| Crystal | Symmetry | System | Method | Remark | top zone-centre optical mode [cm-1] |
|---|---|---|---|---|---|
| Nb1 Ni5 | No. 65 | - | GGA-PBEsol | without LO-TO splitting | 274 |
| Ir2 Zn3 | No. 164 | - | GGA-PBEsol | without LO-TO splitting | 269 |
| CdSnZn2Te4 | I-4 | -0.75% uniaxial strain along [001] | r²SCAN | without LO-TO splitting | 171 |
| Lu1 Mg1 N1 O1 | No. 123 | +3% biaxial strain in the (110) plane | GGA-PBEsol | without LO-TO splitting | 469 |